formula, case, method, remark, "interfacial Al–Ti contact density (Al in the film, Ti in the electrode) [per nm²]", length of the shortest contact between aluminum in the film and titanium in the electrode [Å], mean contact distance between the film's aluminum and the electrode's titanium atoms [Å]
wurtzite Al₀.₈₆B₀.₁₄N(0001) sandwiched between short-circuited Ti(0001) electrodes, "8 cation planes thick, ordered alloy with zigzag chains of the rarer cation, hcp Ti strained to fit the film, single domain, at the interface that the polarization points toward", r²SCAN+rVV10, not checked against measurements; an electrode reconstructed; an interface reacted; the film reconstructed here, 32.3, 2.67, 2.85